First-principles data

Crystal	Symmetry	Case	Method	Remark	Result
amorphous In-Ga-Zn oxide (In:Ga:Zn = 4:1:1)	-	O atom (neighbours Zn at 1.99 Å (which has 3 O), In at 2.15 Å (6 O), In at 2.17 Å (6 O); 2.88 Å from the defect) at interstitial H (charge -1; as H on metal; nearest metals Zn at 1.6 Å, In at 1.8 Å, In at 3.0 Å, Ga at 3.2 Å and In at 3.2 Å)	r2SCAN	not checked against measurements; a learned potential made the glass; usually not the lowest form at this charge; without the cell's charged background, about 0.2 eV higher per unit of positive charge; with the core hole its sign may differ	initial-state O 1s binding-energy shift (relative to its element's mean in the defect-free film) -0.39 eV; initial-state O 1s binding-energy shift (relative to the same atom without the defect) -0.82 eV
C	Fd-3m	Na on C's site, charge +1, 2 unpaired electrons, no free-carrier scattering, 1e20 defects/cm³	PBEsol (partly with r2SCAN force constants) + T-matrix and Boltzmann transport	the same calculation in r2SCAN missed its lab check on dopants that give free carriers; leaves out scattering by the defect's spin or reorientation; rough, as its spin state depends on the k-points; sensitive to a small gap between the defect's levels	lattice thermal conductivity at 200 K 881 W/(m K); lattice thermal conductivity at 400 K 477 W/(m K); lattice thermal conductivity at 600 K 400 W/(m K)